DFT results

rev-vdW-DF2 predicts that antimony replacing selenium (SbSe) (site 1 of 3) in a sheet of ordered HfS0.5Se1.5 (substitution level 1/18) has a vacuum work function of 5.8 eV.
DFT (PBEsol) gives a (100) slab of B2CRh2Y (around 8 Å in thickness) a vacuum work function of 4.5 eV.
r2SCAN meta-GGA gives a Mo3Nb2(0001) slab in R-3m, No. 166 (slab thickness = 9.2 Å) a vacuum work function of 3.9 eV.
SG4 predicts that the (100) surface of BaMgPtGe2 in I-4m2 (8.8 Å film) has a vacuum work function of 3.2 eV.